At the HSE06 on r²SCAN geometries level, a Ga atom (bonded to 4 O at 1.83 to 1.85 Å) in melt-quenched amorphous InGaZnO4 (quench rate 270 K/ps) (defect-free quenched configuration #1) (remark: such values missed their lab check; a learned potential made the glass) shows a ⁷¹Ga QCC (C_Q) of -15.8 MHz.